1. scandium digermanide (ScGe2) (No. 63), +1% biaxial strain in the (001) plane: DFT-HSE06 cell volume per atom 18.5 Å³/atom